DFT results

| Crystal | Case | Theory | Remark | Result |
|---|---|---|---|---|
| melt-quenched amorphous InGaZnO₄ (quench rate 270 K/ps) | O atom (bonded to 2 Ga and 1 Zn; 2.74 Å from the defect) at an O vacancy holding one H (charge -1; as H on metal; the missing O was bonded to 1 In, 1 Ga and 1 Zn; nearest metals Zn at 1.5 Å, Ga at 2.0 Å, In at 2.8 Å, In at 3.2 Å and Ga at 3.3 Å) | HSE06 on r²SCAN geometries | such values missed their lab check; a learned potential made the glass; it may ionize in a larger cell; metals trap two of the electrons, and in HSE06 such forms are almost never as stable as charge +1 | ¹⁷O quadrupolar coupling constant C_Q 6.06 MHz |
| OH-terminated α-cristobalite SiO₂(101) with 4.9 single Si-OH groups per nm² | gain peak (mostly the antisymmetric C-H stretch of CH3 bonded to C) in the infrared difference spectrum (after less before, reacting groups only, field normal to the surface, 20 cm-1 line width) of the step O-H* + Si(nPr)Cl3 → O-Si(nPr)Cl2* + HCl, 1.6 nm² cell | r²SCAN+rVV10 | not checked against measurements; the product may have lower forms | increase in infrared intensity per cell (equivalent single line of the same height) 21 km/mol |